rev-vdW-DF2//r2SCAN+rVV10 predicts that the etch step (*N)SiF3 + HF(g) + H2O(g) → *NH + H2O(g) + SiF4(g) (HF breaking the last Si-N back bond, with H2O as the proton's relay; once the site has reacted with 2 HF; the site also has a dative bond to *NH2) on NH2/NH-terminated β-Si3N4(10-10) (4.5 NH2/nm², 4.5 NH/nm²) (1.32 nm² surface cell) (remark: not checked against measurements) has a co-adsorption energy of both molecules before reaction (negative if bound) of -1.48 eV, a reaction energy (from the separated reactants to the separated products) of -0.38 eV, a reaction energy (from the separated reactants to the adsorbed products, before desorption) of -1.80 eV and a desorption energy of both gaseous products of 1.43 eV.

ωB97M-V//r2SCAN+rVV10 gives the etch step *Ti + *OH + HF(g) + NH3(g) → *Ti-F + H2O(g) + NH3(g) (HF turning OH into H2O, with NH3 as the proton's relay, with its F going to Ti) on hydroxylated tetragonal SrTiO3(001), SrO-terminated, with 3.3 OH bridging two Sr and 3.3 lattice OH per nm² (1.21 nm² surface cell) (remark: not checked against measurements; the surface is metastable, as it has a lower form) a co-adsorption energy of both molecules before reaction (negative if bound) of -1.36 eV, a reaction energy (from the separated reactants to the separated products) of 0.15 eV, a reaction energy (from the separated reactants to the separated products, at the best site found) of -0.31 eV and a reaction energy (from the separated reactants to the adsorbed products, before desorption) of -1.25 eV.

r2SCAN+rVV10 gives the etch step (*Si)2(*SiH)SiF + HF(g) + H2O(g) → (*Si)2SiF2 + *SiH2 + H2O(g) (HF breaking the Si-Si dimer bond, with H2O as the proton's relay; doped with As; As in place of a subsurface Si, two bonds from the site) on hydrogen-passivated Si(100)-2×1 surface with one hydrogen atom on each dimer atom (1.18 nm² surface cell) (remark: not checked against measurements; a state is metallic, and so sensitive to the k-mesh) a co-adsorption energy of both molecules before reaction (negative if bound) of -0.95 eV.

RPBE//r2SCAN+rVV10 predicts that the etch step (*O)SiF3 + HF(g) + MeOH(g) → *OH + CH3OH(g) + SiF4(g) (HF breaking the last Si-O back bond, with MeOH as the proton's relay; once the site has reacted with 1 HF) on low-quartz SiO2 (0001) surface covered with geminal silanols at 9.7 OH groups per nm² (1.44 nm² surface cell) (remark: not checked against measurements) has a co-adsorption energy of both molecules before reaction (negative if bound) of -0.76 eV, a reaction energy (from the separated reactants to the separated products) of -1.08 eV, a reaction energy (from the separated reactants to the adsorbed products, before desorption) of -0.42 eV and a desorption energy of both gaseous products of -0.66 eV.

rev-vdW-DF2//r2SCAN+rVV10 gives the etch step (*Ge)(*GeH)2Ge(OH) + H2O(g) + NH3(g) → (*GeH)2Ge(OH)2 + *GeH + NH3(g) (H2O breaking the Ge-Ge back bond, with NH3 as the proton's relay) on Ge(110) with a single hydrogen atom chemisorbed on each first-layer germanium atom (1.36 nm² surface cell) (remark: not checked against measurements) a co-adsorption energy of both molecules before reaction (negative if bound) of -0.85 eV, a reaction energy (from the separated reactants to the separated products) of 0.31 eV, a reaction energy (from the separated reactants to the adsorbed products, before desorption) of 0.14 eV and a desorption energy of the gaseous product of 0.17 eV.

rev-vdW-DF2//r2SCAN+rVV10 predicts that the etch step (*Ge)2(*GeH)Si(OH) + HF(g) + HF(g) → (*Ge)2(*GeH)SiF + HF(g) + H2O(g) (HF replacing OH, with a second HF as the proton's relay) on (100) surface of Si0.5Ge0.5 whose dimers each carry OH on silicon and H on germanium, on alternate sides of the row (reacting Si: initial d(Si-O) = 1.66 Å, d(Si-Ge) = 2.39, 2.39, 2.46 Å, 1.66 Å bond broken, 1.22 nm² supercell) (remark: not checked against measurements; one random arrangement of the alloy) has a co-adsorption energy of both molecules before reaction (negative if bound) of -1.35 eV.

HSE06-D3(BJ)//r2SCAN+rVV10 gives the etch step (*NH)2(*O)SiF + HF(g) + H2O(g) → (*NH)(*O)SiF2 + *NH2 + H2O(g) (HF breaking the Si-N back bond, with H2O as the proton's relay) on amorphous Si2N2O surface with 1.7 NH2/nm², 3.4 OH/nm² and 3.4 NH/nm² (initial-state bond distances at the Si site: 1.59 Å to F, 1.64 Å to O, 1.69 and 1.71 Å to N, with the 1.71 Å bond breaking, surface cell of 1.18 nm²) (remark: not checked against measurements; a proton is already shared or passed in the adsorbed state; one patch of a glass that a learned potential made; one site of one small amorphous model; the surface is metastable, as it has a lower form) a co-adsorption energy of both molecules before reaction (negative if bound) of -1.49 eV.

RPBE//r2SCAN+rVV10 gives the etch step *Al + *OH + HCl(g) + H2O(g) → *Al-Cl + H2O(g) + H2O(g) (HCl turning OH into H2O, with H2O as the proton's relay) on α-Al2O3(1-102) hydroxylated to 4.1 terminal OH and 4.1 bridging OH per nm² (1.22 nm² surface cell) (remark: not checked against measurements) a co-adsorption energy of both molecules before reaction (negative if bound) of -1.31 eV and a reaction energy (from the separated reactants to the separated products, at the best site found) of -0.28 eV.

r2SCAN+rVV10 gives the etch step (*Si)3CH + HF(g) + HF(g) → (*Si)3CF + HF(g) + H2(g) (HF replacing H, with a second HF as the proton's relay) on 4H-SiC(000-1) surface with each topmost C atom terminated by one H atom (0.98 nm² surface cell) (remark: not checked against measurements; on the hexagonally stacked one of this polytype's two terraces) a co-adsorption energy of both molecules before reaction (negative if bound) of -0.59 eV and a reaction energy (from the separated reactants to the separated products) of 1.38 eV.

rev-vdW-DF2//r2SCAN+rVV10 predicts that the etch step *Sn + *OH + HCl(g) + H2O(g) → *Sn-Cl + H2O(g) + H2O(g) (HCl turning OH into H2O, with H2O as the proton's relay) on hydroxylated rutile SnO2(110), with 4.7 terminal OH and 4.7 bridging OH per nm² (1.29 nm² cell) (remark: not checked against measurements; sensitive to the slab's thickness) has a co-adsorption energy of both molecules before reaction (negative if bound) of -0.96 eV, a reaction energy (from the separated reactants to the separated products) of -0.35 eV, a reaction energy (from the separated reactants to the adsorbed products, before desorption) of -1.21 eV and a desorption energy of both gaseous products of 0.86 eV.